{"formula": "rhombohedral Br2CaHg(11-20) surface", "sg": "R-3m, No. 166", "case": "film 8.3 angstroms in thickness", "xc": "DFT-LDA", "ionization energy [eV]": 4.5}
{"formula": "tetragonal O4Sn2Ti", "sg": "P42/mbc, No. 135", "case": "iron substitutional on titanium, 1/4 substitution", "xc": "DFT (r2SCAN)", "remark": "doubtful: the moment doesn't fit the electron count, so bands are partly filled on this k-mesh", "net spin moment of the cell [μB]": 4.585, "largest spin moment on one atom [μB]": 4.012}
{"formula": "scandium orthoaluminate perovskite", "case": "silver substitutional on aluminum, 1/8 substitution", "xc": "hybrid DFT (HSE06)", "lattice constant a [Å]": 5.259, "lattice constant b [Å]": 7.318, "lattice constant c [Å]": 4.956, "mean distance from the doped site to its 6 nearest neighbours [Å]": 2.082, "change in volume per atom [%]": 3.116}
{"formula": "trigonal IrRu2Sc3(10-10) surface", "sg": "P-3m1, No. 164", "case": "film 3.9 angstroms in thickness", "xc": "hybrid DFT (HSE06)", "density of states within about 0.2 eV of the Fermi level [states/eV per atom]": 0.419}
{"formula": "Hf2SnSSe5", "sg": "P3m1", "case": "Al substituting for Sn, 1 in 4", "xc": "DFT (PBEsol)", "remark": "doubtful", "net spin moment of the cell [μB]": 0.000, "largest spin moment on one atom [μB]": 0.000}
{"formula": "rhombohedral AgInSe2 (silver indium diselenide)", "sg": "R-3m, No. 166", "case": "magnesium substitutional on silver, 1/7 substitution", "xc": "DFT (r2SCAN)", "lattice constant a [Å]": 3.972, "lattice constant c [Å]": 19.78, "mean distance from the doped site to its 6 nearest neighbours [Å]": 2.794, "change in volume per atom [%]": -0.157}
{"formula": "rhombohedral Rh4Sc3Zn", "sg": "R-3m, No. 166", "case": "hafnium substitutional on scandium (14-fold site), 1/12 substitution", "xc": "TASK", "density of states within about 0.4 eV of the Fermi level [states/eV per atom]": 0.264}
{"formula": "rhombohedral Ba2CuPt3", "sg": "R-3m, No. 166", "xc": "DFT (r2SCAN)", "lattice constant a [Å]": 5.722, "lattice constant c [Å]": 13.29, "density [g/cm³]": 12.21, "mean distance to the nearest neighbour [Å]": 2.914, "mean distance from Ba to its 16 nearest neighbours [Å]": 3.334}